| Crystal | Symmetry | System | Method | Atomic volume [Å3/atom] |
|---|---|---|---|---|
| Ag2B2S3Se | C2 | C2-type order, 54% pairs of dissimilar atoms | PBEsol | 16 |
| CrF2O | C2/c | - | r²SCAN | 11 |